With DFT (r2SCAN), we obtain for tetragonal ordered Ga0.2Al0.8Sb (I-4m2, tetragonal) an E_form of -0.3 eV atom⁻¹.
With WC, we obtain for Hf2Pd2LiAg (Amm2) an E_form of -0.4 eV atom⁻¹.
Calculations on Li3Te2 (P-3m1) with DFT-LDA yield an E_form of -0.8 eV atom⁻¹.
Calculations on AlB2-type B2Ti with TM yield an E_form of -1.1 eV atom⁻¹. In experiments on it, the formation enthalpy is -71 kcal/mol (C32, hexagonal).
With DFT (PBEsol), we obtain for rhombohedral Br6Ge2KTl (R3, rhombohedral) an E_form of -1.0 eV atom⁻¹.
With DFT (r2SCAN), we obtain for cubic AuFr2I6Mo (Fm-3m, cubic) an E_form of -0.9 eV atom⁻¹.
With optB86b-vdW, we obtain for monoclinic C2Zr3 (C2/m, monoclinic) (remark: doubtful: it includes the strain energy of another functional's geometry) an E_form of -0.9 eV atom⁻¹.
Calculations on cubic CaIn2O4 (Fd-3m, cubic) with LAK (remark: doubtful: it includes the strain energy of another functional's geometry) yield an E_form of -2.4 eV atom⁻¹.
Calculations on tetragonal AgH4MoNSe4 (I-4, tetragonal) with DFT-LDA (remark: doubtful: it includes the strain energy of another functional's geometry) yield an E_form of -0.4 eV atom⁻¹.
With rMS-RPBEl, we obtain for tetragonal Pd2SrZr (P4/mmm, tetragonal) an E_form of -0.6 eV atom⁻¹.
With WC, we obtain for orthorhombic Ca2CdPt2 (Immm, orthorhombic) (remark: doubtful: it includes the strain energy of another functional's geometry) an E_form of -0.8 eV atom⁻¹.
With PET-OMAD-S (machine-learned potential), we obtain for cubic ordered GaAs0.75P0.25 (P-43m, cubic) an E_form of -0.3 eV atom⁻¹.